Simulation summary

With DFT-HSE06, we obtain for Mg on Hf's site next to interstitial H in monoclinic HfO2 (space group P21/c) (charge 0, spin 1/2, about C1 symmetry, nucleus: O with 3 Hf at 2.08 to 2.15 Å and 1 O at 2.34 Å, 2.34 Å from the atom with the most spin) (remark: this charge is never the stable one) an isotropic hyperfine interaction with the oxygen-17 nucleus of -40.7 MHz, an anisotropic ¹⁷O hyperfine coupling constant b (A∥ = a + 2b) of -39.0 MHz, a quadrupolar coupling constant χ of oxygen-17 of -3.33 MHz, an asymmetry parameter η of 0.37, a Voronoi spin population of the atom of 0.234 electrons and an integrated s spin density inside the atomic PAW sphere of 0.007 electrons.
With PBEsol on HSE06 geometries, we obtain for an iron interstitial in α-alumina (space group R-3c, no. 167) (charge +1, spin 3/2, about Ci symmetry, nucleus: O with 4 Al at 1.88 to 2.04 Å and 1 Fe at 2.08 Å, 2.08 Å from the atom with the most spin, mean of 2 alike) an isotropic hyperfine interaction with the oxygen-17 nucleus of -16.1 MHz, an anisotropic ¹⁷O hyperfine coupling constant b (A∥ = a + 2b) of -3.02 MHz, a quadrupolar coupling constant χ of oxygen-17 of 1.67 MHz and a Voronoi spin population of the atom of 0.048 electrons.
Calculations on aluminum replacing silicon in alpha-quartz silica (charge 0, spin 1/2, about C1 symmetry, nucleus: O with 1 Si at 1.60 Å and 1 Al at 1.71 Å, 2.67 Å from the atom with the most spin) with DFT-HSE06 (remark: HSE06, which gave the structure, may spread the hole too far) yield an isotropic hyperfine interaction with the oxygen-17 nucleus of -17.0 MHz, an anisotropic ¹⁷O hyperfine coupling constant b (A∥ = a + 2b) of -22.0 MHz, a Voronoi spin population of the atom of 0.131 electrons, an integrated s spin density inside the atomic PAW sphere of 0.003 electrons and a p-orbital spin population in the atom's PAW sphere of 0.114 electrons.